Simulation summary

formula; system; functional; remark; result
P-doped 2H-MoS2 (P63/mmc) with 1.56% of S sites substituted (5.8×10²⁰ cm⁻³); layered bulk crystal, periodically repeated neutral dopants, lattice parameters fixed at the undoped r2SCAN+rVV10 values; r2SCAN on r2SCAN+rVV10 geometries; the same calculation in HSE06 missed its lab check; change from spin-orbit coupling in the optical effective mass (undoped host with as many holes in rigid bands) 0.0 %
Si-doped BAs (F-43m, 3.12% of As sites substituted, 1.1×10²¹ cm⁻³); periodic arrangement of neutral dopant atoms, cell size and shape as in the undoped r2SCAN bulk; r²SCAN; the same calculation in HSE06 missed its lab check; change from spin-orbit coupling in the optical effective mass (undoped host with as many holes in rigid bands) 10 %
InN (P63mc) with S on 2.78% of the N sites (8.9×10²⁰ cm⁻³); periodic array of neutral dopants, at the undoped r2SCAN lattice; r²SCAN; the same calculation in HSE06 missed its lab check; change from spin-orbit coupling in the optical effective mass (undoped host with as many electrons in rigid bands) 0.0 %
P-doped 2H-WSe2 (P63/mmc) with 1% of Se sites substituted (3.2×10²⁰ cm⁻³); layered bulk crystal, periodically repeated neutral dopants, lattice parameters fixed at the undoped r2SCAN+rVV10 values; r2SCAN on r2SCAN+rVV10 geometries; the same calculation in HSE06 missed its lab check; change from spin-orbit coupling in the optical effective mass (undoped host with as many holes in rigid bands) -13 %
InAlP2 (P-4m2) with Se on 3.12% of the P sites (6.8×10²⁰ cm⁻³); ordered alloy, periodic array of neutral dopants, at the undoped r2SCAN lattice; r²SCAN; the same calculation in HSE06 missed its lab check; change from spin-orbit coupling in the optical effective mass (undoped host with as many electrons in rigid bands) 1 %
Re-doped β-Ga2O3 (C2/m, 4.17% of Ga sites substituted, 1.6×10²¹ cm⁻³); supercell with periodic neutral dopants, first shell 6 O, lattice vectors of the undoped host (r2SCAN), mirror (m) site symmetry; r²SCAN; "the same calculation in HSE06 missed its lab check; dopant states pin the Fermi level, so the carrier count is an estimate"; change from spin-orbit coupling in the optical effective mass (undoped host with as many electrons in rigid bands) 0.0 %